Calculated properties

[scalar-relativistic ωB97M-V] free pair of neutral cobalt and rhodium atoms, lowest electronic state found, head-on collision, vs. center-of-mass energy (remark: not checked against measurements): minimum interatomic separation R_min in a collision at 1 eV = 1.720 Å, minimum interatomic separation R_min in a collision at 3 eV = 1.634 Å, minimum interatomic separation R_min in a collision at 10 eV = 1.456 Å, minimum interatomic separation R_min in a collision at 30 eV = 1.256 Å, minimum interatomic separation R_min in a collision at 100 eV = 1.019 Å, minimum interatomic separation R_min in a collision at 300 eV = 0.807 Å
[scalar-relativistic Hartree-Fock] free pair of neutral lithium and iodine atoms, lowest electronic state found, head-on collision, vs. center-of-mass energy (remark: not checked against measurements): minimum interatomic separation R_min in a collision at 1000 eV = 0.3402 Å, minimum interatomic separation R_min in a collision at 3000 eV = 0.2063 Å
[scalar-relativistic PBE0] free pair of neutral hafnium and platinum atoms, lowest electronic state found, head-on collision, vs. center-of-mass energy (remark: not checked against measurements): minimum interatomic separation R_min in a collision at 300 eV = 0.988 Å, minimum interatomic separation R_min in a collision at 1000 eV = 0.762 Å, minimum interatomic separation R_min in a collision at 3000 eV = 0.580 Å
[scalar-relativistic PBE0] free pair of neutral cadmium and thallium atoms, lowest electronic state found, head-on collision, vs. center-of-mass energy (remark: not checked against measurements; lacks spin-orbit coupling, which matters here): minimum interatomic separation R_min in a collision at 1 eV = 2.325 Å, minimum interatomic separation R_min in a collision at 3 eV = 2.112 Å, minimum interatomic separation R_min in a collision at 10 eV = 1.837 Å, minimum interatomic separation R_min in a collision at 30 eV = 1.574 Å, minimum interatomic separation R_min in a collision at 100 eV = 1.285 Å
[scalar-relativistic Hartree-Fock] free pair of neutral chromium and osmium atoms, lowest electronic state found, head-on collision, vs. center-of-mass energy (remark: not checked against measurements): minimum interatomic separation R_min in a collision at 300 eV = 0.848 Å, minimum interatomic separation R_min in a collision at 1000 eV = 0.638 Å, minimum interatomic separation R_min in a collision at 3000 eV = 0.4589 Å
[scalar-relativistic ωB97M-V] free pair of neutral manganese and barium atoms, lowest electronic state found, head-on collision, vs. center-of-mass energy (remark: not checked against measurements): minimum interatomic separation R_min in a collision at 3000 eV = 0.4456 Å
[scalar-relativistic MP2] free pair of neutral chlorine and rhodium atoms, lowest electronic state found, head-on collision, vs. center-of-mass energy (remark: not checked against measurements): minimum interatomic separation R_min in a collision at 1 eV = 1.647 Å, minimum interatomic separation R_min in a collision at 3 eV = 1.577 Å, minimum interatomic separation R_min in a collision at 10 eV = 1.435 Å, minimum interatomic separation R_min in a collision at 30 eV = 1.245 Å, minimum interatomic separation R_min in a collision at 100 eV = 1.007 Å, minimum interatomic separation R_min in a collision at 300 eV = 0.793 Å
[scalar-relativistic LDA] free pair of neutral sodium and xenon atoms, lowest electronic state found, head-on collision, vs. center-of-mass energy (remark: not checked against measurements): minimum interatomic separation R_min in a collision at 1 eV = 2.369 Å, minimum interatomic separation R_min in a collision at 3 eV = 2.057 Å, minimum interatomic separation R_min in a collision at 10 eV = 1.700 Å, minimum interatomic separation R_min in a collision at 30 eV = 1.353 Å, minimum interatomic separation R_min in a collision at 100 eV = 1.013 Å, minimum interatomic separation R_min in a collision at 300 eV = 0.769 Å
[scalar-relativistic ωB97M-V] an isolated pair of neutral B and Os atoms, lowest electronic state found, head-on collision, by centre-of-mass energy (remark: not checked against measurements; lacks spin-orbit coupling, which matters here): minimum interatomic separation R_min in a collision at 1 eV = 1.363 Å, minimum interatomic separation R_min in a collision at 3 eV = 1.312 Å, minimum interatomic separation R_min in a collision at 10 eV = 1.199 Å, minimum interatomic separation R_min in a collision at 30 eV = 1.039 Å, minimum interatomic separation R_min in a collision at 100 eV = 0.819 Å, minimum interatomic separation R_min in a collision at 300 eV = 0.616 Å
[scalar-relativistic r2SCAN] free pair of neutral zinc and zirconium atoms, lowest electronic state found, head-on collision, vs. center-of-mass energy (remark: not checked against measurements): minimum interatomic separation R_min in a collision at 300 eV = 0.819 Å, minimum interatomic separation R_min in a collision at 1000 eV = 0.608 Å, minimum interatomic separation R_min in a collision at 3000 eV = 0.4272 Å
[scalar-relativistic LDA] free pair of neutral phosphorus and molybdenum atoms, lowest electronic state found, head-on collision, vs. center-of-mass energy (remark: not checked against measurements): minimum interatomic separation R_min in a collision at 1000 eV = 0.528 Å, minimum interatomic separation R_min in a collision at 3000 eV = 0.3575 Å
[scalar-relativistic Hartree-Fock] an isolated pair of neutral Sc atoms, lowest electronic state found, head-on collision, by centre-of-mass energy (remark: not checked against measurements): minimum interatomic separation R_min in a collision at 3 eV = 2.075 Å, minimum interatomic separation R_min in a collision at 10 eV = 1.602 Å, minimum interatomic separation R_min in a collision at 30 eV = 1.281 Å, minimum interatomic separation R_min in a collision at 100 eV = 0.960 Å, minimum interatomic separation R_min in a collision at 300 eV = 0.715 Å, minimum interatomic separation R_min in a collision at 1000 eV = 0.4842 Å